With r2SCAN, we obtain for PtRhRu3 [P3m1, trigonal] a DOS near EF (about ±0.4 eV) of 1.049 states/eV per atom.
Calculations on a (10-11) film of Mg2LaAs2 (about 10 Å thick (on the ordered crystal's own axes), with P for the outermost As) with r2SCAN yield a DOS near EF (about ±0.2 eV) of 0.431 states/eV per atom.